According to PBE0@PBE, the (11-20) surface of CdZnSSe (space group P3m1) (4.0 Å film) has an electron affinity of 2.9 eV.
According to HSE06@PBE, the (11-20) surface of CdHgZnS3 (space group P3m1) (8.0 Å film) has an electron affinity of 4.2 eV.